Calculated properties

According to scalar-relativistic Hartree-Fock, an isolated neutral V–Rb atom pair (different orbitals for different spins, lowest state found) (remark: unlike r2SCAN's) has an excess of α over β electrons at an interatomic distance of 0.25 Å of 2, an excess of α over β electrons at an interatomic distance of 0.3 Å of 4, an excess of α over β electrons at an interatomic distance of 0.7 Å of 2, an excess of α over β electrons at an interatomic distance of 0.8 Å of 2, an excess of α over β electrons at an interatomic distance of 2 Å of 4 and an excess of α over β electrons at an interatomic distance of 2.2 Å of 4.